First-principles data

| compound | case | theory | remark | result |
|---|---|---|---|---|
| gaseous IrI3 | 10 Pa in 100 Pa of N2 | unimolecular rate theory on CCSD(T)//PBE0-D3(BJ) | the same calculation in ωB97M-V missed its lab check on main-group rates; the program warned about an electronic state; a ground state's spin is unsure; spin-orbit coupling is treated only roughly | log10 of an upper bound on the total one-step unimolecular decomposition rate in s⁻¹ (100 °C) -9.9; log10 of an upper bound on the total one-step unimolecular decomposition rate in s⁻¹ (200 °C) -5.5; log10 of an upper bound on the total one-step unimolecular decomposition rate in s⁻¹ (300 °C) -2.7; log10 of an upper bound on the total one-step unimolecular decomposition rate in s⁻¹ (400 °C) -0.8; temperature at which an upper bound on the total one-step unimolecular decomposition rate reaches 0.01 s⁻¹ 335 °C |
| gaseous CH3CH2NCH2 | 10 Pa in 100 Pa of N2 | unimolecular rate theory on ωB97M(2)//PBE0-D3(BJ) | the same calculation in ωB97M-V missed its lab check on main-group rates; faster routes may be missing | log10 of an upper bound on the total one-step unimolecular decomposition rate in s⁻¹ (100 °C) -24.1; log10 of an upper bound on the total one-step unimolecular decomposition rate in s⁻¹ (200 °C) -15.0; log10 of an upper bound on the total one-step unimolecular decomposition rate in s⁻¹ (300 °C) -9.2; log10 of an upper bound on the total one-step unimolecular decomposition rate in s⁻¹ (400 °C) -5.3; temperature at which an upper bound on the total one-step unimolecular decomposition rate reaches 0.01 s⁻¹ 525 °C |
| gaseous HfI3 | 10 Pa in 100 Pa of N2 | unimolecular rate theory on r²SCAN-D4//PBE0-D3(BJ) | the same calculation in ωB97M-V missed its lab check on main-group rates | log10 of an upper bound on the total one-step unimolecular decomposition rate in s⁻¹ (100 °C) -36.6; log10 of an upper bound on the total one-step unimolecular decomposition rate in s⁻¹ (200 °C) -26.2; log10 of an upper bound on the total one-step unimolecular decomposition rate in s⁻¹ (300 °C) -19.5; log10 of an upper bound on the total one-step unimolecular decomposition rate in s⁻¹ (400 °C) -14.9 |
| gaseous Al(CH3)Br2 | 10 Pa in 100 Pa of N2 | unimolecular rate theory on PBE0-D3(BJ) | the same calculation in ωB97M-V missed its lab check on main-group rates | log10 of an upper bound on the total one-step unimolecular decomposition rate in s⁻¹ (100 °C) -28.4 |